Simulation summary

Crystal & System & Theory & Remark & Principal ¹¹⁵In hyperfine coupling constant of smallest magnitude [MHz] & Principal ¹¹⁵In hyperfine coupling constant of intermediate magnitude [MHz] & ¹¹⁵In HFC tensor principal value of greatest magnitude [MHz] \\
\hline
cubic In2O3 & indium vacancy, charge 0, spin 1/2, on the In site with 6 O at a mean 2.19 Å, about C2 symmetry, nucleus: In with 6 O at 2.11 to 2.22 Å, 4.83 Å from the atom with the most spin, mean of 2 alike & HSE06 & the isotropic part lacks core polarization & -1.77 & -3.65 & -3.79 \\